Simulation summary

r2SCAN meta-GGA gives the LiCuSi2B12 (11-20) surface [R3m, rhombohedral] a surface energy γ of 2.00 J m⁻².